First-principles data

[SOGGA] BSi2As (space group I-42d) (remark: without LO-TO splitting): maximum zone-center phonon frequency (no LO-TO splitting) = 754 1/cm
[DFT-HSE06] W5Nb3 (space group Im-3m), at the lattice parameters of V3W5 (remark: without LO-TO splitting): maximum zone-center phonon frequency (no LO-TO splitting) = 326 1/cm
[DFT-r2SCAN] BaPbCdO2Br2 (space group Cm) (remark: without LO-TO splitting): maximum zone-center phonon frequency (no LO-TO splitting) = 504 1/cm
[DFT-HSE06] Sn2In7 (space group P-31m) (remark: without LO-TO splitting): maximum zone-center phonon frequency (no LO-TO splitting) = 103 1/cm
[PET-MAD-S 1.6 (machine-learned potential)] Ti3Mo3PdAl (space group R3) (remark: without LO-TO splitting): maximum zone-center phonon frequency (no LO-TO splitting) = 331 1/cm
[DFT-r2SCAN] BAl3P3Sb (space group P3m1) (remark: without LO-TO splitting): maximum zone-center phonon frequency (no LO-TO splitting) = 671 1/cm
[SevenNet-0 (machine-learned potential)] Al2PdCuZr2 (space group C2/m) (remark: without LO-TO splitting): maximum zone-center phonon frequency (no LO-TO splitting) = 363 1/cm
[DFT-PBEsol] VMn2O4 (space group C2/m), at the lattice parameters of Zn2VO4 (remark: without LO-TO splitting): maximum zone-center phonon frequency (no LO-TO splitting) = 680 1/cm
[N12] InTlNa2Br4 (space group P2/m) (remark: without LO-TO splitting): maximum zone-center phonon frequency (no LO-TO splitting) = 157 1/cm
[rev-vdW-DF2] InGeTe2 (space group R-3m), +3% (0001) biaxial strain (remark: without LO-TO splitting): maximum zone-center phonon frequency (no LO-TO splitting) = 135 1/cm
[DFT-PBEsol] IrNb3 (space group Pm-3n) (remark: without LO-TO splitting): maximum zone-center phonon frequency (no LO-TO splitting) = 292 1/cm
[PET-OMAD-S (machine-learned potential)] MgBaAsBr (space group P4/nmm), +2% (110) biaxial strain (remark: without LO-TO splitting): maximum zone-center phonon frequency (no LO-TO splitting) = 262 1/cm
[DFT-PBEsol] CuGdOSe (space group P4/nmm), uniaxial strain ∥ [100]: +2.25%, transverse dimensions constant (remark: without LO-TO splitting): maximum zone-center phonon frequency (no LO-TO splitting) = 485 1/cm
[DFT-PBEsol] Sr4CaS5 (space group I4/mmm) (remark: without LO-TO splitting): maximum zone-center phonon frequency (no LO-TO splitting) = 288 1/cm
[DFT-r2SCAN] Ga4InCuTe8 (space group P-42m) (remark: without LO-TO splitting): maximum zone-center phonon frequency (no LO-TO splitting) = 233 1/cm
[DFT-HSE06] WTa5 (space group P-3m1) (remark: without LO-TO splitting): maximum zone-center phonon frequency (no LO-TO splitting) = 177 1/cm